- Y4P3Se [I4/mmm]: r²SCAN resistivity times mean free path along worst axis 29.2 ×10⁻¹⁶ Ω m²